Ga2O3 in the amorphous phase, Ga atom (neighbours O at 1.90, 1.91, 1.97 and 2.05 Å; H at 1.57 Å; nearest metal Ga at 3.04 Å; 1.57 Å from the defect) at interstitial H (charge -1; as H on metal; nearest metals Ga at 1.6 Å, Ga at 2.5 Å, Ga at 3.0 Å, Ga at 3.2 Å and Ga at 3.3 Å) / HSE06 ΔSCF on r2SCAN geometries (remark: not checked against measurements; a learned potential made the glass; usually not the lowest form at this charge; includes a lasting rearrangement of the glass; without the cell's charged background, about 0.2 eV higher per unit of positive charge) / Ga 2p XPS binding energy shift vs. the mean over Ga atoms in the defect-free film -0.68 eV
H atom transfer from adsorbed SiH2 to the Si-terminated (112) surface of tetragonal MoSi2, leaving SiH* / harmonic transition-state theory on optB88-vdW//rev-vdW-DF2 (remark: the same calculation in rev-vdW-DF2 missed its lab check on barriers) / log10 of the rate constant of the forward reaction in s⁻¹ at 200 °C 6.4 / log10 of the rate constant of the forward reaction in s⁻¹ at 300 °C 7.4 / log10 of the rate constant of the forward reaction in s⁻¹ at 400 °C 8.2
clean Cu(111), F atom (in F5Mo; bonded to Mo) of the adsorbed product of the step MoF6 → MoF5* + F*, 1.14 nm⁻² coverage / RPBE ΔSCF on r2SCAN+rVV10 geometries (remark: its lab check passed, but had no case like this; may be in another magnetic state; the product may have lower forms) / F 1s core-level binding energy (CLBE, Fermi-level reference, aligned to one measured peak) 683.29 eV
bimolecular gas-phase exchange InH2(CH3) + AlH3 → InH3 + AlH2(CH3) / CCSD(T)//ωB97X-D3(BJ) (remark: not checked against measurements) / H(products) − H(reactants) at 298 K -18.5 kJ/mol
clean α-Al2O3(1-102) surface, ordered monolayer of the phosphonic acid C4H11O3P (R-PO(OH)2 → RPO3H* + H*, R = butyl, H* on a surface anion), 2.74 molecules per square nanometre, with 2 in the computational cell / r2SCAN+rVV10 on rev-vdW-DF2 geometries (remark: this kind of calculation missed its lab check; such changes were mostly too negative; protons moved, so the layer isn't quite the equation's product) / change in work function after coating, taken as the vacuum-level step with band bending neglected -0.45 eV
dimolybdenum carbide (Pbcn), substitutional Nb impurity at the Mo site / r²SCAN (remark: not checked against measurements) / solution energy of Nb relative to bulk Nb and bulk Mo -0.80 eV
CH3/Si(111) at full coverage, one CH3 per surface Si atom, one impact of a neutral 50 eV Ar atom, incident along the normal, on a line that passes 1.03 Å from H 2.3 Å above the top and 1.30 Å from H 2.3 Å above the top, slab at 0 K / r2SCAN molecular dynamics (remark: the slab is thin for this impact; one trajectory, not a mean) / final kinetic energy E_k of the atoms left behind after a 360 fs simulation 11.71 eV / end-of-run PE gain (after 360 fs) 24.12 eV / time-integrated power lost through damping to the surrounding solid at the end of the 360 fs trajectory 11.36 eV
SiCl4(ads) → SiCl3(ads) + Cl(ads) on Me-amd-precovered (1.9 nm⁻²) Ni/Si-terminated NiSi(111), 1.54 nm² cell, Me-amd: N,N'-dimethylacetamidinate / RPBE//rev-vdW-DF2 (remark: the search may have missed a lower arrangement of the layer; the saddle is mainly another motion than the bond's breaking) / transition-state energy referenced to the vapour-phase reactant 1.19 eV
H interstitial in amorphous In-Sn-Zn-O (In:Sn:Zn = 1:1:1) / HSE06 (relaxed in HSE06) (remark: a learned potential made the glass; the activation energy is too high, to judge by measurements on In-Ga-Zn oxides) / standard deviation over samples of the long-range migration barrier from the deepest site, charge +1 0.19 eV
Zr at the Ir(111)/TaN(0001) coincidence interface with Ta-terminated WC-type TaN, 1 solute per 1.02 nm², 16:13 surface unit cell match, twist angle 13.9°, TaN strain 2.7% and 2.7% / r²SCAN (remark: not checked against measurements; an idealized interface, with no sites tried inside the TaN; the host has moments that may be an artifact; the conductor would break within itself first) / free-surface segregation energy of a solute from a substitutional site in bulk Ir to the TaN fracture surface (negative if bound) 1.90 eV
clean Pt(111), reaction Co(C5H5)(CO)* → Co(C5H5)* + CO* (further dissociation; following CoCp(CO)2 → Co(C5H5)(CO)* + CO*; the grafted Co is bonded to three Pt of the surface), 1.07 nm² slab cell / r2SCAN+rVV10 (remark: its electronic state is in doubt) / ΔZPE of the activation barrier, relative to the path's initial state -0.02 eV
α-cristobalite SiO2(101) with 4.9 single silanols per nm², gain peak (mostly the O-H stretch of weakly hydrogen-bonded OH bonded to Si; the 2nd highest in wavenumber of 3 such) in the infrared difference spectrum (after less before, reacting groups only, field normal to the surface, 20 cm-1 line width) of the step Hf-O-H* + TiCl4 → Hf-O-TiCl3* + HCl (earlier: HfCl4 binds at O-H and loses Cl as HCl, then H2O replaces the grafted group's Cl with OH, releasing HCl (three times)), 1.6 nm² cell / r2SCAN+rVV10 (remark: such values missed their lab check in r2SCAN+rVV10; the product may have lower forms) / harmonic vibrational wavenumber ν̃ 3723 cm⁻¹
Zn_Al point defect close to the interface of amorphous Al2O3 on amorphous InGaZnO4, a-Al2O3 side, 1.3 Å from interface 2, site with 4 O nearest neighbors / r²SCAN (remark: one site in one model; shallow levels aren't counted) / equilibrium charge state for E_F = E_VBM of a-InGaZnO4 0.00 e / most stable charge state when E_F lies at the CBM of a-InGaZnO4 -1 e
amorphous indium-gallium oxide (1:1 In:Ga), O atom (neighbours Ga at 1.82 Å (which has 4 O), Ga at 2.08 Å (4 O), In at 2.15 Å (6 O), In at 2.27 Å (6 O); 2.36 Å from the defect) at an O vacancy (charge 0; the missing O was bonded to 1 In and 2 Ga; nearest metals In at 1.5 Å, Ga at 1.8 Å, Ga at 2.5 Å, Ga at 3.0 Å and Ga at 3.6 Å) / r2SCAN with half a core hole (remark: such values missed their lab check; a learned potential made the glass) / O K-edge absorption onset shift relative to the same atom without the defect -0.62 eV / O K-edge XAS centroid shift vs. the same atom in the defect-free structure -0.40 eV
clean (100) face of germanium with p(2×2)-ordered buckled dimers, band of the rock of CH3 bonded to C (mixed with the skeletal bend at N bonded to two C and Hf; skeletal bend at Hf bonded to two Ge and three N; the 3rd highest in wavenumber of 3 such; one mode per cell) at the reacting site after the step Hf(NEtMe)4 → Hf(NEtMe)3* + NEtMe*, lateral cell size 1.3 nm² / PBEsol (remark: another conformer than in r2SCAN+rVV10; the product may have lower forms) / harmonic vibrational wavenumber ν̃ 389 cm⁻¹
AlSb (F-43m), Si on Al's site, charge -1, Si relaxed off the site, like an interstitial beside a vacancy / r²SCAN / interatomic distance between Si and the 4th nearest of the antimony atoms neighboring it or its starting position 4.09 angstrom / Si–Sb stretching force constant for the 4th nearest Sb among the neighbors of Si and of its initial site 0.2 eV/Å²